Simulation summary

At the DFT-r2SCAN level, Zn2SiO4 (space group Pmn21, No. 31) shows a formation energy per atom of -2.24 eV atom⁻¹. In experiments on Zn2SiO4 (R-3), the formation enthalpy is -1644 kJ/mol. At the DFT-r2SCAN level, LiRu7Rh4 (space group P-6m2, No. 187) (no spin) shows a formation energy per atom of -0.01 eV atom⁻¹. At the DFT-r2SCAN level, Mg4CdZnN4 (space group P4/mmm, No. 123) shows a formation energy per atom of -0.59 eV atom⁻¹. At the DFT-r2SCAN level, tetragonal Zr2Fe shows a formation energy per atom of 0.01 eV atom⁻¹. According to DFT-r2SCAN, Be4B6O12S (space group P63mc) has a formation energy per atom of -2.50 eV atom⁻¹. At the DFT-HSE06 level, Rb3MoN3 (space group C2/m, No. 12) shows a formation energy per atom of -0.26 eV atom⁻¹. At the DFT-r2SCAN level, PbIn2O4 (space group Pnma, No. 62) shows a formation energy per atom of -1.63 eV atom⁻¹. At the r²SCAN+rVV10 level, Zr6ReTe2 (space group P-62m) shows a formation energy per atom of -0.57 eV atom⁻¹. According to r²SCAN+rVV10, Bi2HfO4S (space group P4/mmm) has a formation energy per atom of -2.09 eV atom⁻¹. According to DFT-r2SCAN, YSc6Se8 (space group Fm-3m, No. 225) has a formation energy per atom of -1.92 eV atom⁻¹. According to DFT-r2SCAN, Re2B (space group C2/m, No. 12) has a formation energy per atom of -0.25 eV atom⁻¹. According to DFT-PBEsol, Sc7MoN8 (space group P4/mmm, No. 123) has a formation energy per atom of -1.90 eV atom⁻¹.